Task: estimate the HSE06 on r²SCAN geometries result for an O atom (bonded to 1 In, 1 Ga and 2 Zn; 3.98 Å from the defect) at interstitial H (charge -1; as H on metal; nearest metals Zn at 1.6 Å, In at 2.1 Å, Ga at 2.3 Å, Ga at 2.9 Å and Ga at 3.0 Å) in a-InGaZnO4 (cooling rate 270 K/ps) (remark: such values missed their lab check; a learned potential made the glass; usually not the lowest form at this charge).
Answer: ¹⁷O quadrupolar coupling constant C_Q 1.96 MHz